[PBEsol] Sr3BaN2Br2 (Pm, no. 6): polycrystalline shear modulus in the Voigt-Reuss-Hill approximation = 26.02 GPa, aggregate Young's modulus Y (VRH) = 66.10 GPa, maximum phonon frequency at Γ (simulation cell) = 389.1 cm^-1, formation energy referenced to the R-3m phases of Sr2NBr and Ba2NBr = 9.401 meV/atom, Voigt-Reuss-Hill Poisson ratio ν_VRH = 0.270, speed of sound (longitudinal, polycrystalline) = 4.113 km s⁻¹